Calculated properties

In$_{\mathrm{Al}}$ in Ni$_{2}$Al$_{3}$ (P$\bar{3}$m1) (energetically preferred site among the inequivalent ones) was studied in RPBE on r2SCAN geometries (remark: not checked against measurements), where its In impurity formation energy, referenced to bulk In and bulk Al equals 1.06 eV.